Calculated properties

F on O's site in amorphous Ga-Zn oxide (Ga:Zn = 2:1), at an O site originally bonded to Ga at 1.82 Å, Ga at 1.84 Å, Zn at 1.95 Å by r²SCAN (remark: a learned potential made the glass; not checked against measurements; one site in one model; includes a lasting rearrangement of the glass) -> (+1/−1) transition level below the conduction band -0.59 eV
reaction cyclo[C(C(C)(CH2))CCC(CH2)CHCH]* → cyclo[C(CC)CCC(CH2)CHCH]* + CH2* on Ru(10-15) by optB88-vdW//rev-vdW-DF2 (remark: the same calculation in rev-vdW-DF2 missed its lab check) -> E_TS − E_IS, with the adsorbed reactant as initial state 1.41 eV
InGaZnO4 (IGZO) [P2/m], Fe incorporated on the Ga sublattice, Ga and Zn ordered in rows, charge +1, spin 2, about Cs symmetry, nucleus: O with 1 Fe at 1.89 Å, 1 Ga at 1.92 Å and 1 Zn at 2.02 Å, 1.89 Å from the atom with the most spin, mean of 2 alike by HSE -> p-orbital spin population in the atom's PAW sphere 0.100 electrons
HfZrO4 [Pc], Cu migration by the interstitial mechanism, an ordered alloy, path: the lowest for long-range travel along one line, charge +1 by GGA-PBEsol (remark: not checked against measurements) -> migration energy 1.12 eV
GaN (gallium(III) nitride), Co incorporated on the Ga sublattice, spin-polarized, total moment 4 μB at charge state 0 and 3 μB at charge state -1 by HISS -> generalised configuration coordinate offset ΔQ between the 0 and -1 charge states 0.92 amu^½ Å, maximum atomic displacement between charge states 0 and -1 0.09 Å
diamond-cubic Ge [Fd-3m], N on Ge's site next to N on Ge's site, at the measured lattice, charge 0, atom: Ge with 1 N at 1.94 Å and 3 Ge at 2.46 to 2.52 Å, 1.9 Å from the defect by HSE06 ΔSCF on r2SCAN geometries (remark: such values missed their lab check; one k-point can split like atoms by about 0.3 eV) -> Ge 2p BE shift vs. pristine crystal 0.47 eV
Si-decorated Σ7(321)/[-111] STGB in fcc-Ir, with 1.21 solute atoms per square nanometre by GGA-PBEsol (remark: the same calculation in r2SCAN missed its lab check) -> most negative segregation energy among the sites, from the most stable site in bulk Ir (negative = attractive) -0.96 eV
transition state of the gas-phase protolysis WH2Cp2 + N2H4 → WH2(NH2NH)Cp + CpH, singlet pathway by ωB97X-D3(BJ) -> magnitude of the imaginary wavenumber 1309 cm-1, total Hirshfeld charge of the reactant 1 fragment -0.25 e